crystal	space group	system	functional	result
NaTaN2	R-3m	(0001) slab	r2SCAN meta-GGA	surface energy 1.17 J/m2
Li2NiSi3	P6_3/mmc	-	r2SCAN meta-GGA	net magnetization 0.00 Bohr magnetons per atom
RhBO3	R-3c	-	r2SCAN meta-GGA	volume 9.0 A^3/atom
GaP with a GaAs content of 35% and beryllium doping of 10^19.25 cm⁻³, for a growth temperature of 1000 °C and an anion share of 0.45	-	-	VASP (PBEsol with hybrid band edges)	log₁₀ of the free-hole density nh in cm⁻³ 19.24; log10 of the compensating charge concentration in cm⁻³ 17.05; dopant supersaturation -0.306 eV